Calculated properties

Al₂BNAsP (space group Cm, no. 8) was studied in LAK (remark: doubtful: it includes the strain energy of another functional's geometry), where its mixing enthalpy with respect to Cm Al₂BNP₂ and Cm Al₂BNAs₂ equals -7.551 meV atom⁻¹. The (10-10) surface of YNi2In (space group P63/mmc) (7.5 Å film) was studied in r2SCAN, where its surface energy γ equals 1.64 J/m2. Within PBEsol, ordered Ga₀.₅Al₀.₅BN₂ (space group P3m1, no. 156) is found to have an E_f of -0.79 eV atom⁻¹. Ge2Si7C3 (space group Cm) was studied in PBEsol, where its E_f equals 0.25 eV atom⁻¹.